{"formula": "freestanding HfO2 membrane with (011) faces and 8 cation layers, derived from the monoclinic P21/c polymorph", "case": "with 3 H2O taken up on each face per 37 Å² cell", "xc": "PBEsol on r2SCAN+rVV10 geometries", "remark": "the same calculation in r2SCAN+rVV10 missed its lab check", "surface formation energy (mean of both faces, relative to the crystal and free H2O at 0 K) [J m-2]": -0.26, "ΔE_ads per H2O vs. the bare slab (exothermic if negative) [eV]": -1.471}
{"formula": "vacuum-separated Hf0.5Zr0.5O2 (001) slab containing 6 cation planes and constructed from the tetragonal structure (space group P42/nmc)", "case": "indexed on a 3.6 × 3.6 × 5.2 Å cell, Hf and Zr in alternate planes, 1×2 cell, bare", "xc": "PBEsol on r2SCAN+rVV10 geometries", "remark": "not checked against measurements; it may have no barrier to the lower form; only metastable", "surface formation energy (mean of both faces) [J m-2]": 1.40, "energy above the bulk monoclinic (P21/c) polymorph [meV per cation]": 478.5, "size of the vacuum-level shift from one face to the other [eV]": 0.00}
{"formula": "free-standing rock-salt (Fm-3m) MgO(100) slab with 8 cation layers", "case": "2×2 cell, with 2 H2O taken up on each face per 35 Å² cell", "xc": "LDA on r2SCAN+rVV10 geometries", "remark": "the same calculation in r2SCAN+rVV10 missed its lab check", "surface formation energy (mean of both faces, relative to the crystal and free H2O at 0 K) [J m-2]": 0.27, "ΔE_ads per H2O vs. the bare slab (exothermic if negative) [eV]": -1.008}
{"formula": "a free-standing (001) film of 8 cation layers cut from monoclinic (P21/c) ZrO2", "case": "bare", "xc": "HSE06 on r2SCAN+rVV10 geometries", "remark": "not checked against measurements", "surface formation energy (mean of both faces) [J m-2]": 1.48, "energy above the bulk monoclinic (P21/c) polymorph [meV per cation]": 309.9, "size of the vacuum-level shift from one face to the other [eV]": 0.00}
{"formula": "freestanding Al2O3 thin film with (100) surfaces and 6 cation layers derived from the bulk θ structure (C2/m)", "case": "indexed on a 11.8 × 2.9 × 5.6 Å cell, 2×1 cell, with 5 H2O taken up on each face per 33 Å² cell", "xc": "PBEsol on r2SCAN+rVV10 geometries", "remark": "the same calculation in r2SCAN+rVV10 missed its lab check", "surface formation energy (mean of both faces, relative to the crystal and free H2O at 0 K) [J m-2]": -1.14, "ΔE_ads per H2O vs. the bare slab (exothermic if negative) [eV]": -0.761}
{"formula": "a free-standing (100) film of 10 cation layers cut from rutile (P42/mnm) GeO2", "case": "bare", "xc": "r2SCAN on r2SCAN+rVV10 geometries", "remark": "not checked against measurements", "surface formation energy (mean of both faces) [J m-2]": 1.19, "total energy referenced to the bulk rutile structure (space group P42/mnm) [meV per cation]": 188.4, "size of the vacuum-level shift from one face to the other [eV]": 0.00}
{"formula": "pentamolybdenum trisilicide", "sg": "I4/mcm, No. 140", "case": "(110) surface plane, outer planes as cut: Mo2/Mo2Si2/Mo2/Si at depths of 0.0/1.4/2.7/3.6 Å, axes: 9.7 × 9.7 × 4.9 Å", "xc": "RPBE//rev-vdW-DF2", "remark": "not checked against measurements", "surface formation energy (at mid-range chemical potentials) [J m-2]": 2.81}
{"formula": "freestanding anatase (I41/amd) TiO2 (101) slab with 4 cation layers", "case": "2×1 cell, with 2 × (O replaced by 2 F) on each face per 39 Å² cell", "xc": "r2SCAN on r2SCAN+rVV10 geometries", "remark": "not checked against measurements", "surface formation energy (mean of both faces, relative to the crystal and free HF and H2O at 0 K) [J m-2]": -0.59, "ΔE per O → 2 F exchange vs. the bare slab (HF in, H2O out, negative if favorable) [eV]": -1.522, "size of the vacuum-level shift from one face to the other [eV]": 0.00}